{"compound": "orthorhombic uranium diarsenide", "space_group": "Pnma", "system": "under biaxial strain of +1.2% in the (100) plane", "method": "PBEsol", "DOS near E_F (about ±0.4 eV) [states/eV per atom]": 1.911, "spin polarisation in the vicinity of the Fermi level [%]": 78.42, "largest local magnetic moment (spin contribution) [μB]": 1.733, "ΔE vs. the undeformed cell [meV per atom]": 2.154, "mean in-plane stress (negative in compression) [GPa]": 1.191, "experiment": "unstrained UAs2 (tetragonal, P4/nmm): ordered moment = 1.6 μB (for U, neutron diffraction)"}
{"compound": "rhombohedral Ba4BiO6", "space_group": "R-3c", "method": "HSE06", "DOS near E_F (about ±0.4 eV) [states/eV per atom]": 0.227}
{"compound": "tetragonal Mn3AuN", "space_group": "P-4m2", "system": "under biaxial strain of -3% in the (110) plane", "method": "PBEsol", "DOS near E_F (about ±0.4 eV) [states/eV per atom]": 0.838, "largest local magnetic moment (spin contribution) [μB]": 2.822, "ΔE vs. the undeformed cell [meV per atom]": 19.14, "mean in-plane stress (negative in compression) [GPa]": -9.300}
{"compound": "tetragonal Zr6TiV3Ag2", "space_group": "I4mm", "method": "r2SCAN", "remark": "doubtful", "DOS near E_F (about ±0.4 eV) [states/eV per atom]": 0.848, "spin polarisation in the vicinity of the Fermi level [%]": -18.92, "largest local magnetic moment (spin contribution) [μB]": 2.525}
{"compound": "GeCoSi", "space_group": "Pnma", "method": "PBEsol", "DOS near E_F (about ±0.4 eV) [states/eV per atom]": 0.498}
{"compound": "orthorhombic TiAl3Cu12", "space_group": "Fmm2", "system": "uniaxially strained by +1% along [100]", "method": "optPBE-vdW", "DOS near E_F (about ±0.4 eV) [states/eV per atom]": 0.325}
{"compound": "orthorhombic NbMoWReSe8", "space_group": "Pmm2", "method": "LDA", "DOS near E_F (about ±0.4 eV) [states/eV per atom]": 0.419}
{"compound": "HT-TiPtGe", "system": "under biaxial strain of -2.25% in the (001) plane", "method": "r2SCAN", "remark": "doubtful: the average over energy may be far from the value at the Fermi level itself, and can even change the other way", "DOS near E_F (about ±0.4 eV) [states/eV per atom]": 0.394}
{"compound": "monoclinic Co7NiGe4", "space_group": "C2/m", "method": "optB88-vdW", "DOS near E_F (about ±0.4 eV) [states/eV per atom]": 1.024, "spin polarisation in the vicinity of the Fermi level [%]": -16.34, "largest local magnetic moment (spin contribution) [μB]": 0.816}
{"compound": "orthorhombic Ag2Al", "space_group": "Pnma", "method": "LAK", "DOS near E_F (about ±0.4 eV) [states/eV per atom]": 0.240}
{"compound": "rhombohedral MnGeTe3", "space_group": "R-3", "system": "magnetic moments reversed on every other (0001) plane", "method": "rev-vdW-DF2", "DOS near E_F (about ±0.4 eV) [states/eV per atom]": 0.682, "largest local magnetic moment (spin contribution) [μB]": 3.214, "ΔE vs. FM start [meV per Mn atom]": 59.81}
{"compound": "Al6N3P2As", "space_group": "Pmm2", "system": "at 8 GPa", "method": "HSE06", "DOS near E_F (about ±0.4 eV) [states/eV per atom]": 0.075}
{"compound": "monoclinic Au6Ge5", "space_group": "C2/m", "method": "HSEsol", "DOS near E_F (about ±0.4 eV) [states/eV per atom]": 0.290}
{"compound": "trigonal Hf2TaVS8", "space_group": "P3m1", "method": "HSE06", "DOS near E_F (about ±0.4 eV) [states/eV per atom]": 0.231, "spin polarisation in the vicinity of the Fermi level [%]": 42.60, "largest local magnetic moment (spin contribution) [μB]": 1.195}
{"compound": "Ba2RuFeO6", "space_group": "P4/mmm", "system": "P4/mmm order with 67% unlike pairs", "method": "PBEsol", "DOS near E_F (about ±0.4 eV) [states/eV per atom]": 0.549, "spin polarisation in the vicinity of the Fermi level [%]": 13.75, "largest local magnetic moment (spin contribution) [μB]": 3.293}
{"compound": "monoclinic Mn4P3", "space_group": "C2/m", "system": "at a pressure of 12 GPa", "method": "r2SCAN+rVV10", "DOS near E_F (about ±0.4 eV) [states/eV per atom]": 0.460, "spin polarisation in the vicinity of the Fermi level [%]": -20.24, "largest local magnetic moment (spin contribution) [μB]": 2.786}
{"compound": "tetragonal FeNi3", "space_group": "I4/mmm", "method": "r2SCAN", "remark": "not the ground state; doubtful", "DOS near E_F (about ±0.4 eV) [states/eV per atom]": 0.948, "spin polarisation in the vicinity of the Fermi level [%]": -22.11, "largest local magnetic moment (spin contribution) [μB]": 3.280, "orbital magnetic moment of the most magnetic element [μB]": 0.049, "experiment": "FeNi3 (phase not stated): ordered moment = 2.97 μB (for Fe, ordered alloy, order about 0.9 assumed, neutron diffraction)"}
{"compound": "rhombohedral Ag9Al5Cd", "space_group": "R3", "method": "r2SCAN", "DOS near E_F (about ±0.4 eV) [states/eV per atom]": 0.289}
{"compound": "tetragonal Pb3RuFe2O9", "space_group": "P4/mmm", "method": "r2SCAN", "DOS near E_F (about ±0.4 eV) [states/eV per atom]": 0.257, "spin polarisation in the vicinity of the Fermi level [%]": 20.55, "largest local magnetic moment (spin contribution) [μB]": 3.624}
{"compound": "trigonal PdNi4Cu4In3", "space_group": "P3m1", "system": "at a pressure of 6 GPa", "method": "r2SCAN+rVV10", "DOS near E_F (about ±0.4 eV) [states/eV per atom]": 0.482}
{"compound": "monoclinic Zr2Nb2Cr6CoNi", "space_group": "P2/m", "system": "lattice fixed to that of Ta2Nb2Cr6CoNi", "method": "r2SCAN", "DOS near E_F (about ±0.4 eV) [states/eV per atom]": 1.155}
{"compound": "hexagonal TaW3S2Se6", "space_group": "P-6m2", "method": "HSE06+D3(BJ)", "DOS near E_F (about ±0.4 eV) [states/eV per atom]": 0.131}
{"compound": "monoclinic C2H4Sb4", "space_group": "P21/c", "system": "under biaxial strain of +1% in the (010) plane", "method": "rVV10", "DOS near E_F (about ±0.4 eV) [states/eV per atom]": 0.178, "ΔE vs. the undeformed cell [meV per atom]": 0.608, "mean in-plane stress (negative in compression) [GPa]": 0.499}
{"compound": "monoclinic HfW2N3", "space_group": "P21/m", "method": "HSEsol", "DOS near E_F (about ±0.4 eV) [states/eV per atom]": 0.198}
{"compound": "cubic LuLi6Se8", "space_group": "Fm-3m", "method": "HSE06", "DOS near E_F (about ±0.4 eV) [states/eV per atom]": 0.716}
{"compound": "monoclinic Y4CoIrPd", "space_group": "P2/m", "method": "GAM", "DOS near E_F (about ±0.4 eV) [states/eV per atom]": 0.712}
{"compound": "tetragonal Zr2Fe2GeSb", "space_group": "I-42d", "method": "HSE06", "DOS near E_F (about ±0.4 eV) [states/eV per atom]": 0.240, "spin polarisation in the vicinity of the Fermi level [%]": -74.71, "largest local magnetic moment (spin contribution) [μB]": 2.240}
{"compound": "tetragonal HfTiNi2Cu2In2", "space_group": "P-4m2", "system": "P-4m2 ordered phase, 100% dissimilar pairs", "method": "BEEF-vdW", "DOS near E_F (about ±0.4 eV) [states/eV per atom]": 0.509}
{"compound": "monoclinic Au2InSb", "space_group": "P21/m", "system": "P21/m ordered phase, 40% dissimilar pairs", "method": "r2SCAN", "remark": "doubtful", "DOS near E_F (about ±0.4 eV) [states/eV per atom]": 0.371, "total-energy difference E − E(ordered Pm) [meV per atom]": 11.70}
{"compound": "monoclinic Ni2Fe2Co2Pd", "space_group": "Pm", "system": "Pm ordered phase, 42% dissimilar pairs", "method": "HSEsol", "DOS near E_F (about ±0.4 eV) [states/eV per atom]": 0.375, "spin polarisation in the vicinity of the Fermi level [%]": -43.55, "largest local magnetic moment (spin contribution) [μB]": 3.253}
{"compound": "tetragonal MnNi2In3", "space_group": "P4/mmm", "method": "HSE06", "DOS near E_F (about ±0.4 eV) [states/eV per atom]": 0.296, "largest local magnetic moment (spin contribution) [μB]": 4.383}
{"compound": "orthorhombic Co3GeSi", "space_group": "Cmcm", "system": "ferromagnetic", "method": "PBEsol", "DOS near E_F (about ±0.4 eV) [states/eV per atom]": 0.771, "spin polarisation in the vicinity of the Fermi level [%]": -19.71, "largest local magnetic moment (spin contribution) [μB]": 0.586}